With LDA, we obtain for the (010) facet of Ca₅ZnO₆ [C2/m, monoclinic] (d_slab = 14.9 Å) an E_vac − E_VBM of 3.8 eV.